First-principles data

| Formula | Space group | System | Method | Remark | Result |
|---|---|---|---|---|---|
| CdSnBi₂(100) | I-42d, no. 122 | - | r2SCAN+rVV10 | - | surface energy per unit area 0.5 J m-2 |
| ThHfSi₂O₈ | C2/c, no. 15 | - | DFT-r2SCAN | - | ρ 6.81 g cm⁻³; energy relative to competing phases 25 meV atom⁻¹; cohesive energy Ec 7.21 eV/atom |
| zinc-blende CoO | - | - | r2SCAN+U | - | net spin moment 0.0 μB/atom |
| NaRh₅P₃ | P4/nmm, no. 129 | compare: mixture | PBEsol against the same mixture relaxed again | - | PBEsol energy relative to the mixture of competing phases 28 meV atom⁻¹ |
| CoGa₅O₉ | C2/m, no. 12 | - | DFT-r2SCAN | - | compression modulus 186 GPa |
| NaHoGe₂Te₄(01-18) | R-3m, no. 166 | - | r2SCAN+rVV10 | about 0.4 eV less on a face of like energy; 4f levels left out | electron affinity Eea calculated with a semilocal XC functional 3.51 eV; semilocal IP 4.54 eV |
| CrMnFeAl₃Si₃ | C2/m, no. 12 | - | DFT-r2SCAN | - | average volume per atom 12 Å³/atom |
| MnFeGa2 | P4/mmm | (111) surface | DFT-r2SCAN | - | surface energy per unit area 1.3 J m-2 |
| BiAlO₃ | Pcca, no. 54 | - | DFT-r2SCAN | - | elastic shear modulus 53 GPa; Young modulus 135 GPa |
| Sc₂TaS₆ | P-31m, no. 162 | - | r2SCAN+D4 | - | average volume per atom 21 Å³/atom |
| AsTe2 | C2 | - | r2SCAN+rVV10 | - | formation energy 0.0 eV/atom |
| Mg₄NbRh₄Ga | Cmmm, no. 65 | - | DFT-r2SCAN | - | elastic shear modulus 57 GPa; Young modulus 143 GPa |